First-principles data

Within r2SCAN with semicore states, an In atom (bonded to 5 O at 2.08 to 2.23 Å) in amorphous InGaZnO_x (In/Ga/Zn molar ratio 4/1/1) (non-defective cell, melt-quench realization 1) (remark: such values missed their lab check, which had only other elements; a learned potential made the glass) is found to have a quadrupole coupling C_Q of ¹¹⁵In of 293 MHz.

Within r2SCAN with semicore states, an In atom (bonded to 6 O at 2.11 to 2.23 Å) in amorphous InGaZnO_x (In/Ga/Zn molar ratio 3/1/1) (non-defective cell, melt-quench realization 4) (remark: such values missed their lab check, which had only other elements; a learned potential made the glass) is found to have a quadrupole coupling C_Q of ¹¹⁵In of 182 MHz.

Within LAK on r2SCAN geometries, an In atom (bonded to 5 O and 1 H; to 6 O without the defect; 2.03 Å from the defect) at interstitial H (charge -1; as H on metal; nearest metals In at 1.9 Å, In at 2.0 Å, In at 2.7 Å, In at 2.9 Å and In at 3.4 Å) in a-InZnO (In:Zn = 5:1) (remark: such values missed their lab check, which had only other elements; a learned potential made the glass; usually not the lowest form at this charge; includes a lasting rearrangement of the glass) is found to have a quadrupole coupling C_Q of ¹¹⁵In of -162 MHz.

An In atom (bonded to 5 O and 1 H; to 6 O without the defect; 2.07 Å from the defect) at an O vacancy holding one H (charge +1; as H on metal; the missing O was bonded to 1 In and 3 Zn; nearest metals Zn at 1.8 Å, Zn at 2.0 Å, In at 2.2 Å, Zn at 2.6 Å and Ga at 3.3 Å) in amorphous InGaZnO4 was studied in LAK on r2SCAN geometries (remark: such values missed their lab check, which had only other elements; a learned potential made the glass), where its quadrupole coupling C_Q of ¹¹⁵In equals 172 MHz.

Within HSE06 on r2SCAN geometries, an In atom (bonded to 6 O at 2.08 to 2.32 Å) in amorphous InGaZnO_x (In/Ga/Zn molar ratio 2/2/1) (non-defective cell, melt-quench realization 4) (remark: such values missed their lab check, which had only other elements; a learned potential made the glass) is found to have a quadrupole coupling C_Q of ¹¹⁵In of -195 MHz.

An In atom (bonded to 5 O at 2.04 to 2.21 Å) in amorphous InGaZnO_x (In/Ga/Zn molar ratio 2/1/1) (non-defective cell, melt-quench realization 4) was studied in r2SCAN with semicore states (remark: such values missed their lab check, which had only other elements; a learned potential made the glass), where its quadrupole coupling C_Q of ¹¹⁵In equals 278 MHz.

An In atom (bonded to 6 O at 2.13 to 2.38 Å) in amorphous In-Ga-Zn oxide (In:Ga:Zn = 3:1:2) (defect-free, quenched sample 3) was studied in HSE06 on r2SCAN geometries (remark: such values missed their lab check, which had only other elements; a learned potential made the glass), where its quadrupole coupling C_Q of ¹¹⁵In equals -105 MHz.

An In atom (bonded to 6 O at 2.14 to 2.36 Å) in amorphous In-Zn oxide (In:Zn = 1:3) (defect-free, quenched sample 4) was studied in DFT (r2SCAN) (remark: such values missed their lab check, which had only other elements; a learned potential made the glass), where its quadrupole coupling C_Q of ¹¹⁵In equals -176 MHz and its field-gradient asymmetry η equals 0.86.

Within r2SCAN with semicore states, an In atom (bonded to 5 O at 2.07 to 2.30 Å) in a-InZnO (In:Zn = 1:1) (non-defective cell, melt-quench realization 4) (remark: such values missed their lab check, which had only other elements; a learned potential made the glass; the sign means little, as η is near 1) is found to have a quadrupole coupling C_Q of ¹¹⁵In of -220 MHz.

Within DFT (r2SCAN), an In atom (bonded to 5 O; 2.84 Å from the defect) at interstitial H (charge +1; as a hydroxyl; nearest metals Ga at 2.4 Å, Ga at 2.6 Å, In at 2.8 Å, Zn at 3.1 Å and In at 3.3 Å) in amorphous InGaZnO_x (In/Ga/Zn molar ratio 1/1/2) (remark: such values missed their lab check, which had only other elements; a learned potential made the glass) is found to have a quadrupole coupling C_Q of ¹¹⁵In of 297 MHz and a field-gradient asymmetry η of 0.52.

Within LAK on r2SCAN geometries, an In atom (bonded to 5 O; to 6 O without the defect; 3.83 Å from the defect) at an O vacancy holding two H (charge 0; as two H on metals; the missing O was bonded to 1 Ga and 2 Zn; nearest metals Zn at 1.8 Å, Zn at 1.9 Å, Ga at 2.4 Å, Zn at 3.3 Å and Ga at 3.3 Å) in amorphous InGaZnO_x (In/Ga/Zn molar ratio 1/1/4) (remark: such values missed their lab check, which had only other elements; a learned potential made the glass; the sign means little, as η is near 1) is found to have a quadrupole coupling C_Q of ¹¹⁵In of 225 MHz.

An In atom (bonded to 5 O and 1 H; to 6 O without the defect; 1.98 Å from the defect) at an O vacancy holding one H (charge +1; as H on metal; the missing O was bonded to 2 In, 1 Ga and 1 Zn; nearest metals In at 2.0 Å, In at 2.2 Å, Zn at 2.5 Å, Ga at 2.8 Å and Zn at 3.6 Å) in amorphous InGaZnO_x (In/Ga/Zn molar ratio 5/1/3) was studied in HSE06 on r2SCAN geometries (remark: such values missed their lab check, which had only other elements; a learned potential made the glass; the structure isn't a minimum in HSE06), where its quadrupole coupling C_Q of ¹¹⁵In equals -157 MHz.

Within DFT (r2SCAN), an In atom (bonded to 5 O at 2.05 to 2.21 Å) in amorphous InGaZnO_x (In/Ga/Zn molar ratio 2/1/3) (non-defective cell, melt-quench realization 1) (remark: such values missed their lab check, which had only other elements; a learned potential made the glass; the sign means little, as η is near 1) is found to have a quadrupole coupling C_Q of ¹¹⁵In of 278 MHz and a field-gradient asymmetry η of 0.99.

An In atom (bonded to 6 O; 2.73 Å from the defect) at interstitial H (charge +1; as a hydroxyl; nearest metals In at 2.5 Å, In at 2.6 Å, In at 2.7 Å, In at 2.7 Å and In at 2.7 Å) in amorphous In2O3 was studied in LAK on r2SCAN geometries (remark: such values missed their lab check, which had only other elements; a learned potential made the glass), where its quadrupole coupling C_Q of ¹¹⁵In equals 354 MHz.

An In atom (bonded to 5 O at 2.05 to 2.36 Å) in amorphous InGaZnO_x (In/Ga/Zn molar ratio 2/3/1) (non-defective cell, melt-quench realization 1) was studied in r2SCAN with semicore states (remark: such values missed their lab check, which had only other elements; a learned potential made the glass), where its quadrupole coupling C_Q of ¹¹⁵In equals -280 MHz.

Within HSE06 on r2SCAN geometries, an In atom (with a share of the trapped electrons; neighbours O at 2.16, 2.23, 2.32 and 2.35 Å; nearest metal Ga at 2.79 Å; 4.42 Å from the defect) at interstitial H (charge -1; as a hydroxyl; nearest metals Zn at 2.5 Å, Zn at 2.5 Å, Zn at 2.5 Å, Ga at 3.2 Å and Ga at 3.2 Å) in amorphous InGaZnO_x (In/Ga/Zn molar ratio 1/2/1) (remark: such values missed their lab check, which had only other elements; a learned potential made the glass; metals trap two of the electrons, and in HSE06 such forms are almost never as stable as charge +1; includes a lasting rearrangement of the glass) is found to have a quadrupole coupling C_Q of ¹¹⁵In of -284 MHz and a field-gradient asymmetry η of 0.79.

An In atom (bonded to 5 O; 3.42 Å from the defect) at an O vacancy holding one H (charge +1; as H on metal; the missing O was bonded to 4 In; nearest metals In at 2.2 Å, In at 2.2 Å, In at 2.5 Å, In at 3.1 Å and Zn at 3.4 Å) in amorphous InGaZnO_x (In/Ga/Zn molar ratio 10/1/1) was studied in HSE06 on r2SCAN geometries (remark: such values missed their lab check, which had only other elements; a learned potential made the glass), where its quadrupole coupling C_Q of ¹¹⁵In equals 417 MHz.

Within LAK on r2SCAN geometries, an In atom (bonded to 5 O; 2.71 Å from the defect) at interstitial H (charge -1; as a hydroxyl; nearest metals In at 2.6 Å, In at 2.7 Å, In at 3.0 Å, Zn at 3.0 Å and In at 3.2 Å) in amorphous InGaZnO_x (In/Ga/Zn molar ratio 4/2/3) (remark: such values missed their lab check, which had only other elements; a learned potential made the glass; metals trap two of the electrons, and in HSE06 such forms are almost never as stable as charge +1) is found to have a quadrupole coupling C_Q of ¹¹⁵In of 261 MHz.

An In atom (bonded to 5 O; 3.92 Å from the defect) at an O vacancy holding one H (charge +1; as H on metal; the missing O was bonded to 2 In and 1 Ga; nearest metals In at 2.0 Å, In at 2.1 Å, Ga at 2.8 Å, In at 3.1 Å and Ga at 3.2 Å) in a-InGaO (In:Ga = 2:1) was studied in HSE06 on r2SCAN geometries (remark: such values missed their lab check, which had only other elements; a learned potential made the glass; includes a lasting rearrangement of the glass; the sign means little, as η is near 1), where its quadrupole coupling C_Q of ¹¹⁵In equals 314 MHz.

Within DFT (r2SCAN), an In atom (bonded to 6 O; 3.45 Å from the defect) at interstitial H (charge -1; as H on metal; nearest metals Ga at 1.5 Å, Ga at 2.8 Å, Ga at 3.1 Å, Ga at 3.3 Å and In at 3.4 Å) in a-InGaO (In:Ga = 1:5) (remark: such values missed their lab check, which had only other elements; a learned potential made the glass; usually not the lowest form at this charge) is found to have a quadrupole coupling C_Q of ¹¹⁵In of -214 MHz and a field-gradient asymmetry η of 0.17.

An In atom (neighbours O at 2.07, 2.12, 2.16, 2.22, 2.42 and 2.48 Å; nearest metal Ga at 3.01 Å; 2.65 Å from the defect) at an O vacancy (charge +2; the missing O was bonded to 2 In and 1 Ga; nearest metals Ga at 2.5 Å, In at 2.5 Å, In at 2.6 Å, Ga at 2.7 Å and In at 3.4 Å) in amorphous In-Ga oxide (In:Ga = 1:1) was studied in LAK on r2SCAN geometries (remark: such values missed their lab check, which had only other elements; a learned potential made the glass), where its quadrupole coupling C_Q of ¹¹⁵In equals 325 MHz and its field-gradient asymmetry η equals 0.65.

Within HSE06 on r2SCAN geometries, an In atom (bonded to 5 O; 3.65 Å from the defect) at an O vacancy (charge 0; the missing O was bonded to 2 In, 1 Ga and 1 Zn; nearest metals Zn at 1.8 Å, In at 1.8 Å, Ga at 2.3 Å, In at 2.6 Å and Zn at 3.3 Å) in amorphous InGaZnO_x (In/Ga/Zn molar ratio 1/3/6) (remark: such values missed their lab check, which had only other elements; a learned potential made the glass; it may ionize in a larger cell) is found to have a quadrupole coupling C_Q of ¹¹⁵In of 235 MHz.

An In atom (bonded to 5 O; 3.79 Å from the defect) at interstitial H (charge +1; as a hydroxyl; nearest metals Zn at 2.4 Å, In at 2.5 Å, Ga at 2.5 Å, Ga at 2.5 Å and Zn at 2.6 Å) in amorphous InGaZnO_x (In/Ga/Zn molar ratio 2/1/2) was studied in LAK on r2SCAN geometries (remark: such values missed their lab check, which had only other elements; a learned potential made the glass), where its quadrupole coupling C_Q of ¹¹⁵In equals 107 MHz.

An In atom (with a share of the trapped electrons; neighbours O at 2.07, 2.18, 2.22, 2.31 and 2.48 Å; nearest metal In at 2.87 Å; 4.16 Å from the defect) at interstitial H (charge -1; as a hydroxyl; nearest metals Zn at 2.5 Å, Ga at 2.5 Å, In at 2.7 Å, In at 2.8 Å and Ga at 3.0 Å) in amorphous InGaZnO_x (In/Ga/Zn molar ratio 3/2/1) was studied in LAK on r2SCAN geometries (remark: such values missed their lab check, which had only other elements; a learned potential made the glass; metals trap two of the electrons, and in HSE06 such forms are almost never as stable as charge +1), where its quadrupole coupling C_Q of ¹¹⁵In equals -280 MHz and its field-gradient asymmetry η equals 0.74.